DFT results

| Crystal | Symmetry | Theory | Highest spin moment of any atom [μB] |
|---|---|---|---|
| LiVF3 | R-3 | PBE+U | 2.579 |
| half-Heusler HoNiSb | - | HSE03 | 3.574 |